Computed values

ordered CsSe1.5S0.5 (P21/c) was studied in r2SCAN+rVV10, where its modulus of elasticity in shear equals 4 GPa and its Young's modulus E equals 12 GPa.
Ta7V12WS38 (P3) was studied in DFT (r2SCAN), where its modulus of elasticity in shear equals 29 GPa and its Young's modulus E equals 70 GPa.
Within DFT (r2SCAN), Au7Cd (I4/mmm) is found to have a modulus of elasticity in shear of 19 GPa and a Young's modulus E of 53 GPa.
Ag6GeO4(SO4) (I41/amd) was studied in DFT (r2SCAN), where its modulus of elasticity in shear equals 21 GPa and its Young's modulus E equals 59 GPa.
Within DFT (r2SCAN), Zr5Ge2 (C2/c) is found to have a modulus of elasticity in shear of 46 GPa and a Young's modulus E of 122 GPa.
Within DFT (r2SCAN), ScPtIn (P-62m) is found to have a modulus of elasticity in shear of 36 GPa and a Young's modulus E of 99 GPa.
Mn11As2O16 (C2/m) was studied in r2SCAN+U, where its modulus of elasticity in shear equals 52 GPa and its Young's modulus E equals 139 GPa.
Within DFT (r2SCAN), TiRh2Ga2 (P-3m1) is found to have a modulus of elasticity in shear of 45 GPa and a Young's modulus E of 123 GPa.
lead dioxide (P21/c) was studied in DFT (r2SCAN), where its modulus of elasticity in shear equals 48 GPa and its Young's modulus E equals 127 GPa.
Ta3V3C (Fd-3m) was studied in DFT (r2SCAN), where its modulus of elasticity in shear equals 100 GPa and its Young's modulus E equals 262 GPa.
Within DFT (r2SCAN), Ga2AlGe3As3O18 (P312) is found to have a modulus of elasticity in shear of 124 GPa and a Young's modulus E of 315 GPa.
Within DFT (PBEsol), Zr5Cd4 (P4/mmm) is found to have a modulus of elasticity in shear of 34 GPa and a Young's modulus E of 91 GPa.
Within r2SCAN+U, BaLaF5 (C2/c) is found to have a modulus of elasticity in shear of 17 GPa and a Young's modulus E of 47 GPa.
Within r2SCAN+U, CaFeMoSb2(PO4)6 (R3) is found to have a modulus of elasticity in shear of 51 GPa and a Young's modulus E of 123 GPa.
Ca7AgGe7(PF6)F42 (R3) was studied in DFT (r2SCAN), where its modulus of elasticity in shear equals 16 GPa and its Young's modulus E equals 34 GPa.
CrMoO4 (I41md) was studied in r2SCAN+U, where its modulus of elasticity in shear equals 113 GPa and its Young's modulus E equals 291 GPa.